Simulation summary

When intermetallic Hf$_{2}$ZrRh [P4/mmm] is calculated with HSE06, the enthalpy of formation is -0.50 eV per atom.